DFT results

Q: What does PBEsol on HSE06 geometries give for a Ge substitutional on Ga complexed with a Ga-site vacancy (Ge_Ga–V_Ga) in gallium(III) nitride (charge +1, spin 3/2, about C1 symmetry, nucleus: Ga with 4 N at 1.93 to 1.94 Å, 1.94 Å from the atom with the most spin) (remark: the ground state is unsure)?
A: The ⁶⁹Ga quadrupolar coupling constant CQ is 7.78 MHz and the ∫(ρ↑ − ρ↓) dV over the atom's Voronoi cell is 0.001 electrons.

Q: What does DD-PBE0 on HSE06 geometries give for a N substitutional on O (N_O) in beta-gallium(III) oxide (C2/m) (charge +2, spin 1/2, on the O site with 3 Ga at a mean 1.91 Å, about C1 symmetry, nucleus: Ga with 5 O at 1.92 to 2.09 Å and 1 N at 2.10 Å, 2.1 Å from the atom with the most spin)?
A: The ⁶⁹Ga quadrupolar coupling constant CQ is -6.96 MHz and the ∫(ρ↑ − ρ↓) dV over the atom's Voronoi cell is -0.001 electrons.